Calculated properties

compound  space group  method  result
YZnPS  #166  rVV10  stiffness matrix element C13 25.39 GPa; stiffness matrix element C33 45.08 GPa; stiffness matrix element C44 14.30 GPa; Hill-averaged Poisson ratio 0.282
CdSnS2  P63mc  PBEsol  stiffness matrix element C13 26.45 GPa; stiffness matrix element C33 92.82 GPa; stiffness matrix element C44 9.12 GPa; Hill-averaged Poisson ratio 0.376; longitudinal acoustic velocity (polycrystalline average) 3.387 km/s; aggregate shear-wave velocity VS 1.510 km/s